Relaxed structures from a DFT study of MoCp2Cl2 adsorbed on Mo(110) precovered with 3.4 C2H5 per nm²

They can include metastable forms and reference structures, such as a clean host or a free molecule. Learned potentials proposed many of the starting structures, and made any amorphous part.

A slab (C22Cl2H40Mo101, net moment 1 μB), relaxed in rev-vdW-DF2 with the first 50 atoms held:
165
Lattice="13.6343 0 0 -4.5448 12.8545 0 0 0 27.5" pbc="T T F"
Mo 0 0 6
Mo 2.727 0 6
Mo 5.454 0 6
Mo 8.181 0 6
Mo 10.907 0 6
Mo -0.909 2.571 6
Mo 1.818 2.571 6
Mo 4.545 2.571 6
Mo 7.272 2.571 6
Mo 9.998 2.571 6
Mo -1.818 5.142 6
Mo 0.909 5.142 6
Mo 3.636 5.142 6
Mo 6.363 5.142 6
Mo 9.089 5.142 6
Mo -2.727 7.713 6
Mo 0 7.713 6
Mo 2.727 7.713 6
Mo 5.454 7.713 6
Mo 8.181 7.713 6
Mo -3.636 10.284 6
Mo -0.909 10.284 6
Mo 1.818 10.284 6
Mo 4.545 10.284 6
Mo 7.272 10.284 6
Mo 0.909 1.286 8.226
Mo 3.636 1.286 8.226
Mo 6.363 1.286 8.226
Mo 9.089 1.286 8.226
Mo 11.816 1.286 8.226
Mo 0 3.856 8.226
Mo 2.727 3.856 8.226
Mo 5.454 3.856 8.226
Mo 8.181 3.856 8.226
Mo 10.907 3.856 8.226
Mo -0.909 6.427 8.226
Mo 1.818 6.427 8.226
Mo 4.545 6.427 8.226
Mo 7.272 6.427 8.226
Mo 9.999 6.427 8.226
Mo -1.818 8.998 8.226
Mo 0.909 8.998 8.226
Mo 3.636 8.998 8.226
Mo 6.363 8.998 8.226
Mo 9.089 8.998 8.226
Mo -2.727 11.569 8.226
Mo 0 11.569 8.226
Mo 2.727 11.569 8.226
Mo 5.454 11.569 8.226
Mo 8.181 11.569 8.226
Mo 1.832 2.57 10.425
Mo 4.523 2.586 10.435
Mo 9.101 5.133 10.438
Mo 5.468 7.744 10.433
Mo 8.213 7.729 10.428
Mo 4.541 10.303 10.447
Mo 9.992 10.266 10.45
Mo 9.081 12.848 10.446
Mo -1.823 12.852 10.439
Mo 3.641 12.851 10.448
Mo 10.895 0.011 10.486
Mo 7.258 2.582 10.472
Mo 9.979 2.584 10.468
Mo 12.703 2.564 10.468
Mo -1.819 5.143 10.452
Mo 0.912 5.122 10.455
Mo 3.649 5.132 10.476
Mo 6.372 5.152 10.451
Mo -2.707 7.715 10.462
Mo 0.008 7.719 10.461
Mo 2.745 7.695 10.461
Mo -0.897 10.297 10.464
Mo 1.807 10.268 10.468
Mo 7.264 10.289 10.466
Mo 0.899 12.847 10.465
Mo 6.329 1.276 12.525
Mo 6.32 9.004 12.54
Mo 3.57 1.236 12.585
Mo 0.839 1.281 12.569
Mo 9.054 1.254 12.615
Mo 0.034 3.827 12.565
Mo 10.868 3.932 12.629
Mo 1.864 6.436 12.6
Mo 7.274 6.413 12.569
Mo 10.003 6.491 12.575
Mo -1.808 8.944 12.601
Mo 3.631 8.922 12.599
Mo 0.907 8.969 12.637
Mo -2.662 11.565 12.581
Mo 2.72 11.614 12.591
Mo 8.238 11.62 12.591
Mo 11.816 1.292 12.685
Mo 2.676 3.824 12.693
Mo 5.432 3.782 12.669
Mo 8.171 3.888 12.731
Mo -0.862 6.354 12.675
Mo 4.644 6.384 12.687
Mo 9.076 9.029 12.673
Mo 0.012 11.561 12.719
Mo 5.409 11.551 12.689
C 13.071 0.48 14.403
C -1.139 4.687 14.357
C 2.117 8.128 14.392
C 10.241 8.152 14.39
C 4.177 12.331 14.423
C -1.237 12.464 14.403
H 4.839 3.135 14.505
H 11.483 4.248 14.644
H -0.858 6.943 14.649
H 2.134 6.993 14.579
H 3.223 8.374 14.581
H 8.389 9.431 14.602
H 8.763 0.563 14.731
H 3.274 0.712 14.663
H 0.487 0.827 14.651
H 11.239 1.783 14.665
H -0.395 3.907 14.689
C 6.93 3.959 14.701
C 7.44 5.347 14.671
C 5.053 5.413 14.692
C 6.265 6.263 14.663
H 10.274 7.054 14.659
H -2.367 8.537 14.677
H 6.03 11.073 14.67
H 0.608 11.182 14.655
H 3.111 12.026 14.661
H -2.268 12.081 14.672
H 8.523 12.244 14.699
C 5.459 3.995 14.958
H 4.07 5.796 15.029
H 7.52 3.168 15.183
C -0.899 5.938 15.204
C 9.178 8.859 15.221
C 12.085 1.274 15.254
Cl 2.424 3.762 15.265
H 8.318 5.619 15.262
H 6.295 7.176 15.264
C 5.137 11.491 15.261
C -0.194 11.758 15.253
H 0.29 8.762 15.461
C 1.38 8.705 15.62
H 0.07 5.88 15.722
H 4.645 10.6 15.673
H 12.58 2.102 15.783
H 8.576 8.156 15.817
H 1.741 9.723 15.829
H -1.705 6.101 15.939
H 9.602 9.64 15.869
H -0.63 10.978 15.895
H 0.405 12.458 15.855
H 11.548 0.648 15.979
H 5.612 12.061 16.073
H 6.128 1.805 16.481
H 1.567 8.088 16.515
Mo 4.368 4.29 16.782
H 3.585 1.391 17.216
C 5.596 2.361 17.251
Cl 3.451 6.381 17.486
C 4.256 2.133 17.645
H 7.119 3.882 17.924
C 6.107 3.49 17.977
C 3.904 3.089 18.646
C 5.055 3.926 18.857
H 2.946 3.163 19.153
H 5.111 4.762 19.549

A slab (C22Cl2H40Mo101, net moment 1 μB), relaxed in rev-vdW-DF2 with the first 50 atoms held:
165
Lattice="13.6343 0 0 -4.5448 12.8545 0 0 0 27.5" pbc="T T F"
Mo 0 0 6
Mo 2.727 0 6
Mo 5.454 0 6
Mo 8.181 0 6
Mo 10.907 0 6
Mo -0.909 2.571 6
Mo 1.818 2.571 6
Mo 4.545 2.571 6
Mo 7.272 2.571 6
Mo 9.998 2.571 6
Mo -1.818 5.142 6
Mo 0.909 5.142 6
Mo 3.636 5.142 6
Mo 6.363 5.142 6
Mo 9.089 5.142 6
Mo -2.727 7.713 6
Mo 0 7.713 6
Mo 2.727 7.713 6
Mo 5.454 7.713 6
Mo 8.181 7.713 6
Mo -3.636 10.284 6
Mo -0.909 10.284 6
Mo 1.818 10.284 6
Mo 4.545 10.284 6
Mo 7.272 10.284 6
Mo 0.909 1.286 8.226
Mo 3.636 1.286 8.226
Mo 6.363 1.286 8.226
Mo 9.089 1.286 8.226
Mo 11.816 1.286 8.226
Mo 0 3.856 8.226
Mo 2.727 3.856 8.226
Mo 5.454 3.856 8.226
Mo 8.181 3.856 8.226
Mo 10.907 3.856 8.226
Mo -0.909 6.427 8.226
Mo 1.818 6.427 8.226
Mo 4.545 6.427 8.226
Mo 7.272 6.427 8.226
Mo 9.999 6.427 8.226
Mo -1.818 8.998 8.226
Mo 0.909 8.998 8.226
Mo 3.636 8.998 8.226
Mo 6.363 8.998 8.226
Mo 9.089 8.998 8.226
Mo -2.727 11.569 8.226
Mo 0 11.569 8.226
Mo 2.727 11.569 8.226
Mo 5.454 11.569 8.226
Mo 8.181 11.569 8.226
Mo 1.831 2.57 10.422
Mo 4.523 2.588 10.435
Mo 9.102 5.132 10.439
Mo 5.471 7.744 10.43
Mo 8.214 7.73 10.428
Mo 4.542 10.305 10.446
Mo 9.992 10.268 10.45
Mo 3.64 12.85 10.447
Mo 9.08 12.849 10.445
Mo -1.823 12.852 10.44
Mo 10.895 0.011 10.486
Mo 7.258 2.582 10.474
Mo 9.978 2.585 10.469
Mo 12.702 2.564 10.467
Mo -1.818 5.146 10.451
Mo 0.911 5.12 10.451
Mo 3.652 5.131 10.472
Mo 6.373 5.151 10.453
Mo -2.708 7.715 10.461
Mo 0.012 7.72 10.469
Mo 2.743 7.696 10.459
Mo -0.891 10.294 10.471
Mo 1.808 10.264 10.477
Mo 7.267 10.29 10.463
Mo 0.901 12.847 10.468
Mo 6.333 1.282 12.526
Mo 6.323 9.005 12.537
Mo 3.566 1.245 12.582
Mo 0.836 1.285 12.567
Mo 9.052 1.253 12.616
Mo 0.031 3.829 12.561
Mo 10.865 3.931 12.631
Mo 1.874 6.42 12.59
Mo 7.277 6.413 12.568
Mo 10.003 6.489 12.575
Mo -1.826 8.948 12.596
Mo 3.644 8.92 12.593
Mo -2.661 11.565 12.582
Mo 2.721 11.611 12.594
Mo 8.237 11.62 12.591
Mo 11.814 1.292 12.684
Mo 2.677 3.83 12.69
Mo 5.437 3.78 12.675
Mo 8.17 3.889 12.737
Mo -0.866 6.349 12.671
Mo 4.649 6.383 12.683
Mo 0.901 8.965 12.68
Mo 9.074 9.028 12.675
Mo 0.011 11.588 12.701
Mo 5.41 11.55 12.686
C 13.072 0.481 14.402
C -1.142 4.672 14.357
C 2.177 8.074 14.352
C 10.231 8.149 14.395
C 4.184 12.329 14.423
C -1.239 12.5 14.398
H 4.826 3.163 14.53
H 0.488 0.828 14.65
H 3.224 0.753 14.636
H 11.479 4.231 14.64
H 2.192 6.97 14.628
H 3.239 8.39 14.621
H 8.379 9.429 14.603
H 8.768 0.562 14.731
H 11.239 1.779 14.668
H -0.401 3.894 14.696
C 6.918 3.977 14.714
C 5.051 5.443 14.693
C 7.438 5.36 14.676
C 6.269 6.284 14.661
H -0.884 6.927 14.652
H 10.264 7.05 14.662
H -2.379 8.535 14.681
H 6.035 11.072 14.674
H 0.686 11.399 14.728
H 3.118 12.024 14.661
H -2.259 12.093 14.674
H 8.525 12.243 14.696
H 0.282 9.177 14.78
C 5.447 4.024 14.97
H 4.069 5.835 15.029
H 7.503 3.183 15.196
C -0.911 5.923 15.205
C 9.166 8.856 15.224
C 12.086 1.272 15.255
Cl 2.418 3.751 15.26
H 8.318 5.629 15.266
H 6.305 7.201 15.256
C 1.21 8.777 15.3
C 5.142 11.49 15.264
C -0.181 11.871 15.298
H 0.058 5.867 15.721
H 4.649 10.599 15.675
H 12.58 2.1 15.784
H 8.562 8.153 15.818
H 1.682 9.64 15.789
H -1.717 6.078 15.942
H 9.59 9.636 15.873
H -0.588 11.062 15.923
H 0.32 12.621 15.931
H 11.553 0.644 15.981
H 0.824 8.093 16.071
H 5.615 12.06 16.077
H 6.209 1.989 16.692
Mo 4.321 4.395 16.773
H 3.66 1.501 17.365
C 5.623 2.567 17.405
Cl 3.237 6.462 17.351
C 4.28 2.299 17.768
H 7.051 4.194 18.034
C 6.057 3.758 18.078
C 3.85 3.296 18.697
C 4.955 4.198 18.89
H 2.873 3.355 19.167
H 4.947 5.078 19.527

A slab (C22Cl2H40Mo101, net moment 1 μB), relaxed in rev-vdW-DF2 with the first 50 atoms held:
165
Lattice="13.6343 0 0 -4.5448 12.8545 0 0 0 27.5" pbc="T T F"
Mo 0 0 6
Mo 2.727 0 6
Mo 5.454 0 6
Mo 8.181 0 6
Mo 10.907 0 6
Mo -0.909 2.571 6
Mo 1.818 2.571 6
Mo 4.545 2.571 6
Mo 7.272 2.571 6
Mo 9.998 2.571 6
Mo -1.818 5.142 6
Mo 0.909 5.142 6
Mo 3.636 5.142 6
Mo 6.363 5.142 6
Mo 9.089 5.142 6
Mo -2.727 7.713 6
Mo 0 7.713 6
Mo 2.727 7.713 6
Mo 5.454 7.713 6
Mo 8.181 7.713 6
Mo -3.636 10.284 6
Mo -0.909 10.284 6
Mo 1.818 10.284 6
Mo 4.545 10.284 6
Mo 7.272 10.284 6
Mo 0.909 1.286 8.226
Mo 3.636 1.286 8.226
Mo 6.363 1.286 8.226
Mo 9.089 1.286 8.226
Mo 11.816 1.286 8.226
Mo 0 3.856 8.226
Mo 2.727 3.856 8.226
Mo 5.454 3.856 8.226
Mo 8.181 3.856 8.226
Mo 10.907 3.856 8.226
Mo -0.909 6.427 8.226
Mo 1.818 6.427 8.226
Mo 4.545 6.427 8.226
Mo 7.272 6.427 8.226
Mo 9.999 6.427 8.226
Mo -1.818 8.998 8.226
Mo 0.909 8.998 8.226
Mo 3.636 8.998 8.226
Mo 6.363 8.998 8.226
Mo 9.089 8.998 8.226
Mo -2.727 11.569 8.226
Mo 0 11.569 8.226
Mo 2.727 11.569 8.226
Mo 5.454 11.569 8.226
Mo 8.181 11.569 8.226
Mo 8.182 0.005 10.448
Mo 1.798 2.578 10.45
Mo 0.933 5.119 10.43
Mo 6.372 5.147 10.439
Mo 9.112 5.137 10.441
Mo -2.723 7.718 10.449
Mo 5.462 7.742 10.432
Mo 8.209 7.732 10.426
Mo 13.618 0.007 10.461
Mo 4.519 2.571 10.456
Mo 7.27 2.584 10.454
Mo 9.995 2.595 10.472
Mo 12.717 2.568 10.462
Mo -1.806 5.131 10.461
Mo 3.647 5.13 10.477
Mo 0.013 7.706 10.47
Mo 2.742 7.704 10.461
Mo -3.634 10.283 10.467
Mo -0.877 10.274 10.453
Mo 1.81 10.257 10.477
Mo 4.544 10.304 10.451
Mo 7.267 10.286 10.462
Mo -1.826 12.847 10.464
Mo 0.913 12.838 10.452
Mo 6.338 12.845 10.462
Mo -0.863 6.394 12.543
Mo 7.282 6.421 12.55
Mo 6.335 8.999 12.544
Mo 6.313 1.249 12.576
Mo 9.017 1.245 12.612
Mo 3.589 1.281 12.574
Mo 11.784 1.351 12.598
Mo -0.03 3.813 12.602
Mo 1.841 6.412 12.59
Mo 10.073 6.465 12.57
Mo 3.645 8.927 12.619
Mo -1.825 8.989 12.604
Mo -2.683 11.528 12.576
Mo 2.786 11.56 12.593
Mo 8.181 11.645 12.597
Mo 0.946 1.191 12.688
Mo 2.652 3.833 12.702
Mo 5.444 3.817 12.654
Mo 8.126 3.854 12.684
Mo 10.869 3.878 12.712
Mo 4.616 6.387 12.653
Mo 0.916 8.975 12.703
Mo 9.097 8.982 12.661
Mo 0.049 11.599 12.684
Mo 5.467 11.566 12.706
C 4.795 0.5 14.385
C 12.07 3.031 14.414
C 2.147 8.043 14.372
C 10.279 8.135 14.395
C -3.883 12.367 14.37
C 4.24 12.397 14.419
H 4.838 3.245 14.519
H 5.783 1.026 14.611
H 10.229 4.331 14.617
H 2.179 6.932 14.614
H 8.408 9.396 14.576
H 8.753 11.886 14.634
H 8.762 0.644 14.689
H 0.843 1.776 14.669
H 12.058 1.93 14.68
H -0.535 3.392 14.704
C 6.96 4.007 14.696
C 7.491 5.388 14.68
C 5.114 5.495 14.686
C 6.343 6.318 14.671
H 10.329 7.039 14.667
H 3.188 8.381 14.673
H -2.333 8.528 14.683
H 0.368 11.127 14.728
H 6.06 11.092 14.679
H -3.12 11.602 14.709
H 3.198 12.032 14.674
H 4.028 1.237 14.758
H 0.223 9.115 14.761
C 5.491 4.074 14.966
H 4.133 5.9 15.005
C 0.827 0.773 15.218
H 7.536 3.204 15.176
C 11.025 3.768 15.24
H 6.381 7.248 15.244
C 9.204 8.841 15.207
Cl 2.467 3.888 15.295
H 8.384 5.646 15.253
C 1.124 8.678 15.307
C 5.265 11.667 15.279
C 0.179 12.105 15.266
H -0.804 12.001 15.749
H 1.782 0.775 15.763
H 8.601 8.145 15.808
H 0 0.904 15.936
H 10.421 3.087 15.858
H 11.471 4.562 15.858
H 1.556 9.497 15.899
H 9.614 9.634 15.851
H 4.806 10.885 15.902
H 5.857 12.357 15.9
H 0.677 7.928 15.978
H 0.965 12.102 16.042
H 6.235 2.014 16.705
Mo 4.41 4.474 16.78
H 3.691 1.594 17.437
C 5.676 2.617 17.417
Cl 3.467 6.602 17.367
C 4.334 2.388 17.81
H 7.156 4.215 17.994
C 6.152 3.805 18.064
C 3.948 3.409 18.732
C 5.078 4.283 18.891
H 2.982 3.499 19.222
H 5.104 5.174 19.512

A slab (C22Cl2H40Mo101, net moment 1 μB), relaxed in rev-vdW-DF2 with the first 50 atoms held:
165
Lattice="13.6343 0 0 -4.5448 12.8545 0 0 0 27.5" pbc="T T F"
Mo 0 0 6
Mo 2.727 0 6
Mo 5.454 0 6
Mo 8.181 0 6
Mo 10.907 0 6
Mo -0.909 2.571 6
Mo 1.818 2.571 6
Mo 4.545 2.571 6
Mo 7.272 2.571 6
Mo 9.998 2.571 6
Mo -1.818 5.142 6
Mo 0.909 5.142 6
Mo 3.636 5.142 6
Mo 6.363 5.142 6
Mo 9.089 5.142 6
Mo -2.727 7.713 6
Mo 0 7.713 6
Mo 2.727 7.713 6
Mo 5.454 7.713 6
Mo 8.181 7.713 6
Mo -3.636 10.284 6
Mo -0.909 10.284 6
Mo 1.818 10.284 6
Mo 4.545 10.284 6
Mo 7.272 10.284 6
Mo 0.909 1.286 8.226
Mo 3.636 1.286 8.226
Mo 6.363 1.286 8.226
Mo 9.089 1.286 8.226
Mo 11.816 1.286 8.226
Mo 0 3.856 8.226
Mo 2.727 3.856 8.226
Mo 5.454 3.856 8.226
Mo 8.181 3.856 8.226
Mo 10.907 3.856 8.226
Mo -0.909 6.427 8.226
Mo 1.818 6.427 8.226
Mo 4.545 6.427 8.226
Mo 7.272 6.427 8.226
Mo 9.999 6.427 8.226
Mo -1.818 8.998 8.226
Mo 0.909 8.998 8.226
Mo 3.636 8.998 8.226
Mo 6.363 8.998 8.226
Mo 9.089 8.998 8.226
Mo -2.727 11.569 8.226
Mo 0 11.569 8.226
Mo 2.727 11.569 8.226
Mo 5.454 11.569 8.226
Mo 8.181 11.569 8.226
Mo 1.819 2.563 10.438
Mo 6.376 5.145 10.444
Mo 9.107 5.133 10.441
Mo 5.464 7.739 10.432
Mo 8.215 7.733 10.427
Mo -0.885 10.278 10.444
Mo 4.543 10.301 10.447
Mo -0.003 0.007 10.45
Mo 8.178 0.004 10.452
Mo 10.892 0.004 10.477
Mo 4.53 2.572 10.456
Mo 7.272 2.586 10.47
Mo 9.971 2.595 10.451
Mo 12.713 2.565 10.468
Mo -1.818 5.141 10.454
Mo 0.913 5.122 10.459
Mo 3.644 5.129 10.473
Mo -2.707 7.709 10.465
Mo 0.008 7.718 10.469
Mo 2.738 7.699 10.461
Mo -3.627 10.275 10.468
Mo 1.802 10.268 10.476
Mo 7.268 10.284 10.458
Mo 0.912 12.847 10.452
Mo -1.821 12.85 10.467
Mo 6.324 9 12.542
Mo -2.692 11.532 12.545
Mo 6.323 1.248 12.575
Mo 3.566 1.293 12.553
Mo 9.066 1.258 12.628
Mo 11.776 1.324 12.584
Mo 0.035 3.816 12.571
Mo 10.871 3.918 12.642
Mo 1.87 6.434 12.601
Mo 7.283 6.421 12.555
Mo 10.012 6.487 12.585
Mo 3.631 8.922 12.61
Mo -1.808 8.977 12.608
Mo 0.91 8.979 12.649
Mo 2.766 11.569 12.593
Mo 8.236 11.601 12.592
Mo 0.844 1.246 12.698
Mo 2.681 3.84 12.704
Mo 5.449 3.821 12.65
Mo 8.173 3.878 12.728
Mo -0.87 6.345 12.681
Mo 4.626 6.385 12.665
Mo 9.079 9.007 12.678
Mo 0.025 11.588 12.708
Mo 5.433 11.561 12.682
C 12.984 0.434 14.374
C 4.776 0.451 14.36
C -1.126 4.664 14.368
C 2.121 8.132 14.395
C 10.254 8.163 14.397
C 4.232 12.388 14.414
H 4.873 3.211 14.521
H 5.764 0.966 14.606
H 1.53 1.1 14.626
H 2.135 7.001 14.589
H 3.221 8.382 14.601
H 8.381 9.408 14.606
H 6.055 11.072 14.628
H 8.24 12.188 14.605
H 8.771 0.631 14.699
H 4 1.191 14.709
H -0.373 3.887 14.694
C 6.983 4.001 14.713
H 11.506 4.206 14.661
C 7.496 5.386 14.684
C 5.119 5.466 14.689
C 6.336 6.305 14.673
H -0.854 6.923 14.655
H 10.303 7.067 14.672
H -2.357 8.563 14.677
H 0.226 11.045 14.68
H 3.19 12.03 14.678
H 12.061 0.955 14.764
C 5.512 4.048 14.97
H 4.131 5.862 14.997
C 0.557 0.872 15.204
H 7.572 3.209 15.196
H 8.395 5.653 15.243
C -0.893 5.918 15.211
C 9.186 8.863 15.228
C 5.265 11.638 15.247
C 0.124 12.05 15.224
Cl 2.483 3.881 15.295
H 6.364 7.232 15.252
H 0.273 8.84 15.388
C 1.353 8.729 15.594
H 0.076 5.867 15.729
H -0.845 11.991 15.74
H 0.361 1.784 15.784
H 8.603 8.161 15.841
H 1.752 9.724 15.834
H 0.895 0.069 15.881
H -1.699 6.081 15.945
H 9.603 9.663 15.858
H 4.813 10.84 15.854
H 5.86 12.313 15.88
H 0.939 11.986 15.964
H 1.465 8.093 16.488
H 6.257 1.961 16.665
Mo 4.434 4.425 16.792
H 3.7 1.53 17.347
C 5.689 2.544 17.386
Cl 3.545 6.56 17.412
C 4.342 2.31 17.753
H 7.167 4.119 18.027
C 6.161 3.711 18.072
C 3.945 3.306 18.699
C 5.077 4.171 18.899
H 2.975 3.382 19.183
H 5.099 5.042 19.548

A slab (C22Cl2H40Mo101), relaxed in rev-vdW-DF2 with the first 50 atoms held:
165
Lattice="13.6343 0 0 -4.5448 12.8545 0 0 0 27.5" pbc="T T F"
Mo 0 0 6
Mo 2.727 0 6
Mo 5.454 0 6
Mo 8.181 0 6
Mo 10.907 0 6
Mo -0.909 2.571 6
Mo 1.818 2.571 6
Mo 4.545 2.571 6
Mo 7.272 2.571 6
Mo 9.998 2.571 6
Mo -1.818 5.142 6
Mo 0.909 5.142 6
Mo 3.636 5.142 6
Mo 6.363 5.142 6
Mo 9.089 5.142 6
Mo -2.727 7.713 6
Mo 0 7.713 6
Mo 2.727 7.713 6
Mo 5.454 7.713 6
Mo 8.181 7.713 6
Mo -3.636 10.284 6
Mo -0.909 10.284 6
Mo 1.818 10.284 6
Mo 4.545 10.284 6
Mo 7.272 10.284 6
Mo 0.909 1.286 8.226
Mo 3.636 1.286 8.226
Mo 6.363 1.286 8.226
Mo 9.089 1.286 8.226
Mo 11.816 1.286 8.226
Mo 0 3.856 8.226
Mo 2.727 3.856 8.226
Mo 5.454 3.856 8.226
Mo 8.181 3.856 8.226
Mo 10.907 3.856 8.226
Mo -0.909 6.427 8.226
Mo 1.818 6.427 8.226
Mo 4.545 6.427 8.226
Mo 7.272 6.427 8.226
Mo 9.999 6.427 8.226
Mo -1.818 8.998 8.226
Mo 0.909 8.998 8.226
Mo 3.636 8.998 8.226
Mo 6.363 8.998 8.226
Mo 9.089 8.998 8.226
Mo -2.727 11.569 8.226
Mo 0 11.569 8.226
Mo 2.727 11.569 8.226
Mo 5.454 11.569 8.226
Mo 8.181 11.569 8.226
Mo 10.007 2.566 10.45
Mo 9.091 5.147 10.45
Mo -1.802 5.153 10.449
Mo 3.632 5.153 10.437
Mo 2.732 7.702 10.438
Mo 8.17 7.702 10.448
Mo 9.994 10.287 10.45
Mo 2.724 0.016 10.461
Mo 5.453 0 10.454
Mo 10.902 0.02 10.468
Mo 1.811 2.564 10.454
Mo 4.532 2.575 10.463
Mo 7.273 2.563 10.453
Mo 12.71 2.554 10.458
Mo 0.909 5.138 10.454
Mo 6.348 5.151 10.463
Mo -2.724 7.71 10.456
Mo 0.016 7.703 10.465
Mo 5.455 7.716 10.457
Mo -0.916 10.296 10.461
Mo 1.831 10.277 10.458
Mo 4.55 10.293 10.455
Mo 7.28 10.296 10.454
Mo 3.64 12.837 10.458
Mo 9.088 12.848 10.475
Mo 8.125 3.886 12.546
Mo -1.754 8.966 12.548
Mo -0.01 11.55 12.533
Mo 6.4 1.312 12.551
Mo 9.099 1.337 12.614
Mo 0.929 1.372 12.608
Mo 2.785 3.809 12.597
Mo -0.01 3.918 12.586
Mo 5.466 3.854 12.586
Mo 10.852 3.855 12.61
Mo 1.84 6.385 12.629
Mo 10.004 6.426 12.568
Mo 4.527 6.469 12.625
Mo 6.377 8.948 12.585
Mo 0.896 9 12.584
Mo 9.152 8.996 12.622
Mo 3.575 9.05 12.605
Mo 5.45 11.499 12.628
Mo 8.121 11.582 12.589
Mo 3.641 1.263 12.704
Mo 11.829 1.309 12.711
Mo -0.905 6.42 12.706
Mo 7.272 6.431 12.702
Mo -2.765 11.531 12.679
Mo 2.73 11.596 12.704
C 9.391 10.705 14.338
C 2.475 2.167 14.423
C 10.598 2.177 14.401
C 0.311 5.56 14.414
C 6.05 7.276 14.405
C 3.886 10.716 14.425
H 4.288 0.827 14.641
H 12.464 0.904 14.62
H 7.885 5.965 14.634
H 9.195 9.607 14.605
H -2.11 11.52 14.6
H 2.073 12.063 14.6
H 1.44 1.826 14.719
H 9.572 1.796 14.696
H 2.489 3.272 14.675
H 10.555 3.281 14.665
H 0.309 4.457 14.672
H 1.354 5.902 14.696
H -1.535 6.841 14.67
H 5.004 6.944 14.689
H 6.068 8.376 14.67
H 3.87 9.612 14.683
H 4.917 11.069 14.722
H 8.457 11.231 14.704
C 11.667 1.487 15.231
C 7.08 6.527 15.242
C -3.06 11.19 15.173
C 2.828 11.453 15.232
C 3.534 1.452 15.254
C -0.723 6.288 15.268
H 4.178 2.158 15.797
H 12.277 2.2 15.805
H 6.623 5.727 15.843
H -2.647 10.383 15.801
H 2.181 10.765 15.796
H -3.334 12.048 15.805
H 3.103 0.716 15.949
H 11.259 0.718 15.901
H -1.303 5.598 15.898
H -0.269 7.085 15.876
H 7.677 7.201 15.873
H 3.268 12.209 15.897
H 6.707 10.599 15.951
C 6.796 9.899 16.779
H 9.014 9.78 17.068
H 4.648 9.382 17.252
C 8.022 9.447 17.353
C 5.704 9.278 17.483
Cl 5.266 12.366 17.758
Cl 8.494 12.325 18.129
C 7.714 8.612 18.442
C 6.284 8.495 18.514
Mo 6.748 10.735 18.894
H 8.432 8.148 19.113
H 5.731 7.892 19.228
H 9.663 0.005 20.434
H 4.325 10.294 20.647
H 12.308 0.123 20.715
C 5.347 10.656 20.706
C 5.761 12.016 20.659
C 7.163 12.08 20.807
C 6.537 9.874 20.939
C 7.675 10.754 20.966
H 6.569 8.806 21.126
H 8.71 10.486 21.154
